Computed values

Crystal  System  Functional  Remark  Energy of charge state q minus the mean energy of states q−1 and q+1 (q is never stable when positive) [eV]
low-density a-InGaZnO$_4$ (ρ = 5.53 g/cm³)  O vacancy holding one H (charge 0; as H on metal; the missing O was bonded to 3 In and 1 Ga; nearest metals Ga at 1.9 Å, In at 2.6 Å, In at 2.6 Å, In at 3.2 Å and Ga at 3.2 Å)  HSE06  not checked against measurements; a learned potential made the glass  0.78